Calculated properties

| compound | symmetry | functional | remark | result | experiment |
|---|---|---|---|---|---|
| RbAgPo | #62 | r2SCAN+rVV10 | - | net moment 0.0 μB per atom | - |
| AlH8PO8 | I-4c2 | r2SCAN+rVV10 | - | net moment 0.0 μB per atom | - |
| LuScFe6B4 | P6/mmm | r2SCAN | - | largest atomic moment 1.91 μB; magnetisation 0.00 T; size of the spin polarisation at Fermi level 0.0 %; lead of parallel spins over the best other order -4.5 meV per magnetic atom | - |
| chromium titanium oxide CrTiO3 | #2 | r2SCAN+U+rVV10 | - | energy of formation -2.8 eV per atom | - |
| SrCdGeSe4 | #40 | r2SCAN | - | volume 28 Å³ per atom | - |
| cobalt manganese sulfide CoMnS2 | #166 | r2SCAN | - | density 4.63 g/cm³; cohesive energy 4.15 eV/atom | - |
| Fe4Se5 | P4/n | r2SCAN | - | density 4.71 g/cm³; energy above competing phases -55 meV/atom; cohesive energy 3.91 eV/atom | - |
| manganese protactinium oxide MnPa2O6 | #164 | r2SCAN+U | - | energy of formation -3.5 eV per atom | - |
| indium telluride In2Te3 | #9 | HSEsol | - | computed band gap 1.3 eV | In2Te3 (F-43m): band gap = 1.0 eV (298 K) |
| potassium titanium fluoride K3TiF6 | #14 | r2SCAN+U | - | spin polarisation of a current along its best direction 0.0 %; largest altermagnetic splitting 0.00 eV; mean altermagnetic splitting 0.000 eV; lead of the best altermagnetic order over the best other 0.0 meV per magnetic atom | - |
| calcium magnesium antimonide CaMg2Sb2 | #164 | r2SCANh | - | computed band gap 1.6 eV | - |
| Gd3BO6 | #36 | PBE | - | volume 13 Å³ per atom | - |
| NaHF2 | Fdd2 | PBE | - | energy of formation -2.2 eV per atom | NaHF2 (R-3m): formation enthalpy = -2.3845 eV/atom (298 K) |
| vanadium oxide VO | #59 | r2SCAN | - | largest atomic moment 2.05 μB; magnetisation 0.00 T; lead of parallel spins over the best other order -455.4 meV per magnetic atom | - |
| cesium tantalum chloride Cs2TaCl6 | #225 | PBE | - | net moment 0.1 μB per atom | - |
| barium gold arsenide Ba2AuAs | #166 | the RPA on formation and cohesion (on PBEsol's orbitals) | from grey As | formation energy by the RPA -1.03 eV per atom | - |
| rubidium potassium manganese chloride Rb2KMnCl5 | #123 | r2SCAN+rVV10 | - | net moment 0.0 μB per atom | - |
| Hg2CmF7 | #39 | r2SCAN | - | shear modulus 22 GPa; Young's modulus 61 GPa | - |
| barium beryllium oxide BaBe2O3 | #194 | r2SCAN+rVV10 | - | volume 13 Å³ per atom | - |
| strontium lead titanium oxide Sr2PbTiO6 | #87 | r2SCANh | - | computed least direct gap 3.12 eV; density 6.67 g/cm³; energy above competing phases 38 meV/atom | - |
| BaAg2SiSe4 | #23 | r2SCAN+rVV10 | - | density 5.61 g/cm³; cohesive energy 3.94 eV/atom | BaAg2SiSe4 (tetragonal, I-42m): density = 5.631 g/cm³ (calculated from X-ray cell) |
| BaZn(CO3)F2 | #176 | r2SCAN+rVV10 | - | energy of formation -2.6 eV per atom | - |
| lithium manganese chloride LiMnCl3 | #161 | r2SCAN+U | - | net moment 0.0 μB per atom | - |
| Li2ZrSiO5 | #129 | r2SCAN | - | energy of formation -3.0 eV per atom | - |